DFT results

Task: estimate the PET-OMat-S (machine-learned potential) result for V5C6 (#65).
Answer: lowest zone-center optical phonon frequency (negative if imaginary) -282.7 cm^-1

Q: What does MACE-MPA-0 (machine-learned potential) give for Fe2CrCSn (#123)?
A: The lowest zone-center optical phonon frequency (negative if imaginary) is 102.4 cm^-1.

Task: estimate the LDA result for CdHgSTe (#156).
Answer: lowest zone-center optical phonon frequency (negative if imaginary) 22.75 cm^-1

Q: What does PBEsol give for ScPt2Zn (P4/mmm)?
A: The lowest zone-center optical phonon frequency (negative if imaginary) is 101.6 cm^-1.

Task: estimate the BEEF-vdW result for BaZrN2 (#166).
Answer: lowest zone-center optical phonon frequency (negative if imaginary) -121.5 cm^-1

Task: estimate the MACE-MPA-0+D3(BJ) (machine-learned potential) result for Pb2Y2ZnW2O12 (#148).
Answer: lowest zone-center optical phonon frequency (negative if imaginary) 55.57 cm^-1

Task: estimate the PBEsol result for ReIr8 (I4/mmm).
Answer: lowest zone-center optical phonon frequency (negative if imaginary) 115.6 cm^-1

Task: estimate the PBEsol result for MgPtF6 (#163).
Answer: lowest zone-center optical phonon frequency (negative if imaginary) 81.87 cm^-1